Calculations on a two-dimensional crystal of ordered In0.5Ga0.5Se (+0.8% uniaxial strain in its plane, at right angles to a shortest lattice vector) with PBE yield a mean NN distance of 2.593 Å, a thickness between the outermost atoms of 5.114 Å, a smallest first-neighbour distance of indium of 2.644 Å, a distance from indium to the furthest atom in its first coordination sphere of 2.647 Å and an in-plane transverse strain of -0.198 %.
Calculations on HfGe2SiO8 [P3] (+2.4% biaxial strain in the (0001) plane, other dimensions held) with PBE yield a mean NN distance of 1.718 Å, a smallest first-neighbour distance of germanium of 1.739 Å and a distance from germanium to the furthest atom in its first coordination sphere of 1.774 Å.
With PBE, we obtain for ordered HgSe0.25Te0.75 [R3m] (+1% uniaxial strain along [0001], other dimensions held) a mean NN distance of 2.828 Å, a smallest first-neighbour distance of tellurium of 2.876 Å and a distance from tellurium to the furthest atom in its first coordination sphere of 2.908 Å.
With PBEsol, we obtain for Ni5Lu [P6/mmm] (+2.4% biaxial strain in the (11-20) plane, other dimensions held) a mean NN distance of 2.467 Å, a smallest first-neighbour distance of nickel of 2.380 Å and a distance from nickel to the furthest atom in its first coordination sphere of 2.446 Å.
Calculations on PdSeS [Pca21] (+2.25% shear strain between [010] and [001]) with PBEsol yield a mean NN distance of 2.278 Å, a smallest first-neighbour distance of palladium of 2.327 Å and a distance from palladium to the furthest atom in its first coordination sphere of 2.448 Å.
Calculations on AlN (+2% biaxial strain in the (0001) plane, other dimensions held) with PBE yield a mean NN distance of 1.931 Å, a smallest first-neighbour distance of nitrogen of 1.931 Å and a distance from nitrogen to the furthest atom in its first coordination sphere of 1.934 Å.
With PBEsol, we obtain for a two-dimensional crystal of BSb (+2% biaxial strain in its plane) a mean NN distance of 2.179 Å, a thickness between the outermost atoms of 0.000 Å, a smallest first-neighbour distance of antimony of 2.179 Å and a distance from antimony to the furthest atom in its first coordination sphere of 2.179 Å.
Calculations on NbSiC2 [P3m1] (+1.5% uniaxial strain along [1-100], other dimensions held) with PBEsol yield a mean NN distance of 1.969 Å, a smallest first-neighbour distance of niobium of 2.020 Å and a distance from niobium to the furthest atom in its first coordination sphere of 2.177 Å.
Calculations on rhombohedral Sb [R-3m] (-3% biaxial strain in the (10-10) plane, other dimensions held) with PBE yield a mean NN distance of 2.923 Å, a smallest first-neighbour distance of antimony of 2.923 Å and a distance from antimony to the furthest atom in its first coordination sphere of 2.950 Å.
With PBE, we obtain for ordered ZrGe0.5Si0.5O4 [I-4] (+2% biaxial strain in the (100) plane, other dimensions held) a mean NN distance of 1.814 Å, a smallest first-neighbour distance of zirconium of 2.130 Å and a distance from zirconium to the furthest atom in its first coordination sphere of 2.422 Å.
With r2SCAN, we obtain for InAgI2 [I4/mcm] (+2% biaxial strain in the (110) plane, other dimensions held) a mean NN distance of 3.088 Å, a smallest first-neighbour distance of indium of 3.668 Å and a distance from indium to the furthest atom in its first coordination sphere of 4.248 Å.
With PBE, we obtain for Pb3Ge13 [P3m1] (+2.25% shear strain between [1-100] and [0001]) a mean NN distance of 2.550 Å, a smallest first-neighbour distance of germanium of 2.475 Å and a distance from germanium to the furthest atom in its first coordination sphere of 2.807 Å.
Calculations on ZrGeSi2O8 [P2/m] (+2% biaxial strain in the (100) plane, other dimensions held) with PBE yield a mean NN distance of 1.873 Å, a smallest first-neighbour distance of silicon of 1.827 Å and a distance from silicon to the furthest atom in its first coordination sphere of 1.885 Å.
Calculations on HfZrNb3CN4 [Imm2] (-3% biaxial strain in the (001) plane, other dimensions held) with PBE yield a mean NN distance of 2.166 Å, a smallest first-neighbour distance of carbon of 2.165 Å and a distance from carbon to the furthest atom in its first coordination sphere of 2.233 Å.
With PBEsol, we obtain for ordered Si0.5Sn0.25Ge0.25 [P31m] (-3% biaxial strain in the (0001) plane, other dimensions held) a mean NN distance of 2.386 Å, a smallest first-neighbour distance of germanium of 2.327 Å and a distance from germanium to the furthest atom in its first coordination sphere of 2.611 Å.
With r2SCAN, we obtain for TiP-type MoC (on the lattice of MoN) a mean NN distance of 2.168 Å and a C-site bond length averaged over the 6 nearest neighbours of 2.174 Å.
With r2SCAN, we obtain for ordered InTe0.25Se0.5S0.25 [Fmm2] (-3% biaxial strain in the (001) plane, other dimensions held) a mean NN distance of 2.762 Å, a smallest first-neighbour distance of indium of 2.483 Å and a distance from indium to the furthest atom in its first coordination sphere of 3.487 Å.
With PBEsol, we obtain for ZrNbF6 [Fm-3m] (+3% biaxial strain in the (001) plane, other dimensions held) a mean NN distance of 2.083 Å, a smallest first-neighbour distance of zirconium of 2.056 Å and a distance from zirconium to the furthest atom in its first coordination sphere of 2.109 Å.
Calculations on WN [P63mc] (+2.4% biaxial strain in the (10-10) plane, other dimensions held) with PBEsol yield a mean NN distance of 2.046 Å, a smallest first-neighbour distance of nitrogen of 2.046 Å and a distance from nitrogen to the furthest atom in its first coordination sphere of 2.099 Å.
With PBE, we obtain for ordered W0.5Mo0.5O3 [Cmm2] (+2% uniaxial strain along [100], other dimensions held) a mean NN distance of 1.786 Å, a smallest first-neighbour distance of oxygen of 1.742 Å and a distance from oxygen to the furthest atom in its first coordination sphere of 1.807 Å.
With PBE, we obtain for Al2GaSb3 [Imm2] (+2% uniaxial strain along [010], other dimensions held) a mean NN distance of 2.706 Å, a smallest first-neighbour distance of gallium of 2.704 Å and a distance from gallium to the furthest atom in its first coordination sphere of 2.720 Å.
Calculations on Sn2WZrS8 [C2/m] (+1.12% shear strain between [010] and [001]) with r2SCAN yield a mean NN distance of 2.482 Å, a smallest first-neighbour distance of tin of 2.589 Å and a distance from tin to the furthest atom in its first coordination sphere of 2.628 Å.
Calculations on AuLiTe [Fddd] (+3% uniaxial strain along [010], other dimensions held) with PBE yield a mean NN distance of 2.721 Å, a smallest first-neighbour distance of tellurium of 2.611 Å and a distance from tellurium to the furthest atom in its first coordination sphere of 2.992 Å.
Calculations on WS2 [P63/mmc] (+4.5% uniaxial strain along [1-100], other dimensions held) with PBE+D3(BJ) yield a mean NN distance of 2.413 Å, a smallest first-neighbour distance of tungsten of 2.413 Å and a distance from tungsten to the furthest atom in its first coordination sphere of 2.444 Å.